Simulation summary

(101) surface of α-cristobalite SiO2 with 4.9 Q³ silanols per nm², reaction O-Si(OEt)3* + H2 → O-SiH(OEt)2* + EtOH (co-reactant's ligand exchange; following O-H* + Si(OEt)4 → O-Si(OEt)3* + EtOH; the grafted Si is bonded to one O of the surface), slab area 1.63 nm² per cell
functional: HSE06-D3(BJ)//r2SCAN+rVV10 with a ωB97M-V cluster correction
remark: not checked against measurements
energy change on reactant adsorption (adsorbed minus separated): -0.06 eV
E_rxn (non-interacting reactants to non-interacting products): 1.29 eV
energy change on going from infinitely separated reactants to surface-bound products, before any desorb: 0.78 eV
desorption energy of the gas-phase product: 0.52 eV

dimerized Si0.5Ge0.5(100)-(2×1) with all dimer atoms singly capped by hydrogen, etch step H2O2(g) → H2O (near the surface, with no covalent bond to it) + O (on the site's neighbour Si and a further Si), with the surface's Si-Si parted (the first reaction of H2O2 near the Ge-Si back bond of (*Ge)(*Si)(*SiH)GeH), near the site: one Si that starts bonded to Si at 2.34, Si at 2.36, Si at 2.39 and Ge at 2.40 Å, 1.22 nm² cell
functional: rev-vdW-DF2//r2SCAN+rVV10
remark: not checked against measurements; one random arrangement of the alloy
energy change on adsorption of the intact reactant (negative if bound): -0.28 eV
product energy relative to the separated reactants: -4.59 eV

H-covered Ge(001)-2×1, reaction Si3H8(g) + H* → Si2H5* + SiH4(g) (exchange with a surface group; the molecule's Si atom gives one of its own H atoms to the leaving group, and takes the surface's) at a surface Sn atom next to Ge, 2.56 nm² cell
functional: r2SCAN+rVV10
remark: not checked against measurements
energy of adsorption before reaction, with negative values for bound states: -0.45 eV
reaction energy with both reactants and products at infinite separation: -0.55 eV
reaction energy excluding product desorption (separated reactants to adsorbed products): -0.75 eV
desorption energy of the gaseous product: 0.20 eV

otherwise clean GaAs(111)A with the 2×2 reconstruction, reaction H2(g) + CH3* → H* + CH4(g) (exchange with a surface group; the molecule's H atom bonds to the surface group's C atom, and the rest of the molecule stays on the surface) at a surface Ga atom, neighbouring As capped by H, 1.66 nm² simulation cell
functional: HSE06-D3(BJ)//r2SCAN+rVV10
remark: not checked against measurements
energy of adsorption before reaction, with negative values for bound states: -0.08 eV
reaction energy with both reactants and products at infinite separation: -0.34 eV
reaction energy excluding product desorption (separated reactants to adsorbed products): -0.52 eV
desorption energy of the gaseous product: 0.18 eV

H-terminated Ge(110) with one H per top-layer Ge atom, etch step Br2(g) → Br (on a further H) + Br (on the site's own Ge and its neighbour Ge), with the surface's Ge-Ge (the named bond) and Ge-Ge and Ge-H parted, which frees HBr (the first reaction of Br2 near the Ge-Ge back bond of (*Ge)(*GeH)GeBr2; once the site has reacted with 1 HBr), 1.36 nm^2 surface supercell
functional: r2SCAN+rVV10
remark: not checked against measurements
energy of adsorption before the reaction step (negative if bound): -0.49 eV
reaction energy relative to the separated reactants: -0.81 eV

bare monoclinic ZrO2(-111), ligand transfer O* + COCl2 → O-COCl* + Cl*, which hands Cl to a top Zr atom (originally bonded to 6 O), 1.33 nm² cell
functional: ωB97M-V//r2SCAN+rVV10
remark: not checked against measurements
energy of adsorption before the reaction step (negative if bound): -0.91 eV
reaction energy relative to the separated reactants: -3.07 eV

clean (110) surface of GaP, reaction Te(C2H5)2(g) → TeC2H5* + C2H5* (dissociative adsorption; TeC2H5 goes to the Ga atom and C2H5 to the P atom) at two bonded surface atoms (bare Ga and bare P), slab area 1.25 nm² per cell
functional: HSE06-D3(BJ)//r2SCAN+rVV10
remark: not checked against measurements
energy change on reactant adsorption (adsorbed minus separated): -1.72 eV
reaction energy ΔE (separated reactants → product): -2.22 eV

Si(110) surface with each topmost Si atom bonded to one F atom, etch step (*Si)(*SiF)2SiF + F2(g) → (*Si)(*SiF)SiF2 + *SiF2 (F2 breaking the Si-Si chain bond), supercell cross-section 1.25 nm²
functional: r2SCAN+rVV10
remark: not checked against measurements
energy change on adsorption of the intact reactant (negative if bound): -0.15 eV

β-Si3N4(0001) with 6.0 Cl and 6.0 NH per nm², etch step (*N)SiCl3 + HCl(g) → *NH + SiCl4(g) (HCl breaking the last Si-N back bond; once the site has reacted with 2 HCl), 1.50 nm² cell
functional: RPBE//r2SCAN+rVV10
remark: not checked against measurements; includes the strain of a crowded layer
energy change on adsorption of the intact reactant (negative if bound): 0.06 eV
E_rxn (non-interacting products minus non-interacting reactants): -1.97 eV
final-state energy relative to the separated reactants (products still adsorbed): -1.76 eV
desorption energy of the gas-phase product: -0.21 eV

GaN(0001) 2×2 (N adatoms, H-covered), reaction AlCl3(g) + H* → AlCl2* + HCl(g) (exchange with a surface group; the molecule's Cl atom bonds to the surface group's H atom, and the rest of the molecule stays on the surface) at a surface N adatom, periodic surface cell, 1.05 nm²
functional: rev-vdW-DF2//r2SCAN+rVV10
remark: not checked against measurements
energy of adsorption before reaction, with negative values for bound states: -3.01 eV
reaction energy with both reactants and products at infinite separation: 0.33 eV

bare Au(111) surface, reaction Ti(NMe2)4 → Ti(NMe2)3* + NMe2* (dissociative adsorption), periodic surface cell, 1.16 nm²
functional: rev-vdW-DF2//r2SCAN+rVV10
remark: not checked against measurements
energy of adsorption before reaction, with negative values for bound states: -1.04 eV
reaction energy from separated reactants to product: -0.45 eV
reaction energy ΔE, separated reactants → product, at the most favorable site found: -0.59 eV

(0001) surface of α-Al2O3, hydroxylated with 15.3 bridging OH per nm², reaction O-H* + Al(acac)3 → O-Al(acac)2* + Hacac (first ligand exchange), slab area 1.37 nm² per cell
functional: RPBE//r2SCAN+rVV10
remark: not checked against measurements; a bond of the adsorbed molecule has already changed; includes a rearrangement of the surface
energy change on reactant adsorption (adsorbed minus separated): 1.58 eV

InP(110) clean surface, reaction MeOH → OMe* + H* (dissociative adsorption), periodic surface cell, 1.47 nm²
functional: HSE06-D3(BJ)//r2SCAN+rVV10
remark: not checked against measurements
energy of adsorption before reaction, with negative values for bound states: -0.99 eV
reaction energy from separated reactants to product: -0.41 eV

GaN (10-10) (clean, 1 Mg in nearest like top-layer site not bonded to reaction site), reaction NH3(g) → NH2* + H* (dissociative adsorption; NH2 goes to the Ga atom and H to the N atom) at two bonded surface atoms (bare Ga and bare N), periodic surface cell, 1.32 nm²
functional: r2SCAN+rVV10
remark: not checked against measurements; the adsorbed state is at another site
energy of adsorption before reaction, with negative values for bound states: -1.60 eV

otherwise H-covered InN(0001), reaction N2H4(g) + CH3* → N2H3* + CH4(g) (exchange with a surface group; the molecule's H atom bonds to the surface group's C atom, and the rest of the molecule stays on the surface) at a surface In atom, H on three top atoms in four, a neighbouring In bears H, 1.30 nm² cell
functional: HSE06-D3(BJ)//r2SCAN+rVV10
remark: not checked against measurements
energy of adsorption before reaction, with negative values for bound states: -1.66 eV
reaction energy excluding product desorption (separated reactants to adsorbed products): -0.54 eV

bare Pt(111) surface, reaction AlCl3 → AlCl2* + Cl* (dissociative adsorption), periodic surface cell, 1.07 nm²
functional: RPBE//r2SCAN+rVV10
remark: not checked against measurements; its electronic state is in doubt
energy of adsorption before reaction, with negative values for bound states: -0.53 eV
reaction energy from separated reactants to product: -0.18 eV
reaction energy ΔE, separated reactants → product, at the most favorable site found: -0.28 eV

bare Co(0001), reaction CoCp2 → Co(C5H5)* + C5H5* (dissociative adsorption), 0.84 nm² cell
functional: RPBE//r2SCAN+rVV10
remark: not checked against measurements
energy of adsorption before reaction, with negative values for bound states: 0.77 eV
reaction energy from separated reactants to product: -0.28 eV
reaction energy ΔE, separated reactants → product, at the most favorable site found: -0.66 eV

amorphous AlOF, ligand transfer F* + Zn(C2H5)2 → C2H5* + ZnF(C2H5), which hands C2H5 to a top Al atom (originally bonded to 4 F and 2 O), 1.39 nm² cell
functional: r2SCAN+rVV10
remark: not checked against measurements; one site of one small amorphous model; the starting site has a lower form
energy of adsorption before the reaction step (negative if bound): -0.79 eV
E(adsorbed products) − E(separated reactants): -0.13 eV
ΔE_rxn (separated reactants → separated products, lowest-energy surface configuration found): 1.07 eV

bare (010) surface of β-Ga2O3, etch step CF3I(g) → CF3 (on 1 O) + I (on 2 Ga), with the surface's Ga-O formed, and Ga-O and Ga-O parted (CF3I breaking its C-I bond), supercell cross-section 1.37 nm²
functional: r2SCAN+rVV10
remark: not checked against measurements; the surface is metastable, as it has a lower form
energy change on adsorption of the intact reactant (negative if bound): -0.97 eV
product energy relative to the separated reactants: -3.31 eV

bare wurtzite ZnO(10-10), reaction ZrCl4 → ZrCl3* + Cl* (dissociative adsorption), slab area 1.34 nm² per cell
functional: HSE06-D3(BJ)//r2SCAN+rVV10
remark: not checked against measurements
energy change on reactant adsorption (adsorbed minus separated): -4.35 eV
reaction energy ΔE (separated reactants → product): -4.01 eV

otherwise H-terminated diamond (110) surface, reaction H(g) + NH2* → NH* + H2(g) (abstraction by a radical) at a surface C atom, neighbouring C capped by H, 1.07 nm² simulation cell
functional: HSE06-D3(BJ)//r2SCAN+rVV10
remark: not checked against measurements
energy of adsorption before reaction, with negative values for bound states: -0.02 eV
reaction energy with both reactants and products at infinite separation: -0.31 eV
reaction energy excluding product desorption (separated reactants to adsorbed products): -0.39 eV
desorption energy of the gaseous product: 0.07 eV